DFT results

crystal & symmetry & case & functional & remark & result \\
\hline
hexagonal MoP & No. 187 & Ir diffusing by the vacancy mechanism, substituting for Mo, as a complex with a vacant Mo site & RPBE on r2SCAN geometries & not checked against measurements; a structure wasn't relaxed in its final electronic state; a saddle isn't fully relaxed; an upper bound; activation energies built on it missed their lab check & migration barrier (within the (001) plane) 3.74 eV; upper bound on the migration barrier (in all three dimensions) 5.18 eV; top of the highest hop in which the guest moves (above the lowest guest-vacancy pair) 1.56 eV \\
hexagonal Ta₂AlC & No. 194 & Be diffusing by the vacancy mechanism, substituting for Al, as a complex with a vacant Al site & PBEsol on r2SCAN geometries & not checked against measurements; activation energies built on it missed their lab check & migration barrier (within the (001) plane) 0.71 eV; top of the highest hop in which the guest moves (above the lowest guest-vacancy pair) 0.62 eV \\
hexagonal TaB₂ & No. 191 & Beᵢ diffusion & DFT (r2SCAN) & not checked against measurements; the ideal crystal is unstable in this method & migration barrier (in all three dimensions) 2.24 eV; solution energy at the highest saddle (against bulk Be) 7.02 eV; energy of the true interstitial above the lowest form, where it takes a host atom's site 1.65 eV; migration barrier as a true interstitial, never resting on a host atom's site 0.59 eV \\
GaAs & - & Geᵢ diffusion, path: the lowest for long-range travel, charge 0 & hybrid DFT (HSE06) & - & migration barrier 0.82 eV \\
diffusion of the Si vacancy along the coincidence interface of B20 CoSi(001) with N-terminated TiN(111) & - & matched at 6:15 surface cells, rotated by 0°, TiN strained by 1.5% and -2.4% & RPBE & the same calculation in r2SCAN missed its lab check; an idealized interface; not relaxed in its magnetic state; the interface was relaxed in a higher electronic state & migration barrier (along [100]) 1.08 eV; migration barrier (along [010]) 1.53 eV; migration barrier in the easiest direction minus the bulk's 0.16 eV; migration barrier in the easiest direction minus the bulk's, plus the segregation energy -0.79 eV \\
Ti2AlN & P63/mmc & Re migration by the vacancy mechanism, on Al's site, paired with a vacancy of Al & PBEsol on r2SCAN geometries & not checked against measurements; activation energies built on it missed their lab check & migration barrier (within the (001) plane) 1.09 eV; top of the highest hop in which the guest moves (above the lowest guest-vacancy pair) 1.09 eV \\
theta-Al₂O₃ & - & Niᵢ diffusion, path: the lowest for long-range travel along one line, charge +2 & hybrid DFT (HSE06) & not checked against measurements & migration barrier 0.54 eV \\
hexagonal Os & No. 194 & Ga diffusing by the vacancy mechanism, substituting for Os, as a complex with a vacant Os site & PBEsol on r2SCAN geometries & not checked against measurements & migration barrier (within the (001) plane) 3.11 eV; upper bound on the migration barrier (in all three dimensions) 3.20 eV; top of the highest hop in which the guest moves (above the lowest guest-vacancy pair) 0.61 eV; solute-vacancy binding energy (positive if they attract) 0.56 eV \\
cubic WN & No. 221 & Snᵢ diffusion & DFT (r2SCAN) & not checked against measurements; a lower path may be missing & migration barrier (in all three dimensions) 5.52 eV; solution energy at the highest saddle (against bulk Sn) 10.32 eV \\
orthorhombic Mo₂C & No. 60 & Siᵢ diffusion, a < c < b & optB86b-vdW on r2SCAN geometries & not checked against measurements & migration barrier (along [001]) 1.47 eV; migration barrier (within the (010) plane) 2.41 eV; migration barrier (in all three dimensions) 2.53 eV; solution energy at the highest saddle (against bulk Si) 4.98 eV \\
RuTi & Pm-3m & La migration by the vacancy mechanism, starting from La on Ru's site and a vacancy of Ru, whose lowest pair has La moved to Ti's site & DFT (r2SCAN) & not checked against measurements; a structure wasn't relaxed in its final electronic state; an upper bound; activation energies built on it missed their lab check & migration barrier (in all three dimensions) 4.66 eV; top of the highest hop in which the guest moves (above the lowest guest-vacancy pair) 2.68 eV \\
m-ZrO₂ & - & Taᵢ diffusion, path: the lowest for long-range travel along one line, charge +2 & DFT (r2SCAN) & not checked against measurements & migration barrier 2.67 eV \\
Si-site vacancy at the Si/W-terminated (103) facet of WSi₂ (C11b) & - & unreconstructed surface & DFT (PBEsol) & the same calculation in r2SCAN missed its lab check on pure metals' adatoms; this ideal face wouldn't be stable in equilibrium & migration barrier (along [010]) 0.91 eV; migration barrier (across [010]) 1.57 eV \\
diffusion of the substitutional Si–Al-vacancy pair along the Σ3 (112)[11̄0] STGB of CsCl-type RhAl & - & - & DFT (r2SCAN) & not checked against measurements & migration barrier (along [1-10]) 1.94 eV; migration barrier (along [11-1]) 2.43 eV; migration barrier in the easiest direction minus the bulk's -0.42 eV; migration barrier in the easiest direction minus the bulk's, plus the segregation energy -0.40 eV \\
diffusion of the pair of substitutional Nb and a vacancy on Ni sites in bulk CsCl-type NiAl & - & - & DFT (r2SCAN) & not checked against measurements & migration barrier 2.75 eV \\
Nb & Im-3m & La migration by the vacancy mechanism, on Nb's site, paired with a vacancy of Nb & DFT (r2SCAN) & not checked against measurements & migration barrier (in all three dimensions) 1.50 eV; top of the highest hop in which the guest moves (above the lowest guest-vacancy pair) 1.50 eV; solute-vacancy binding energy (positive if they attract) 1.38 eV \\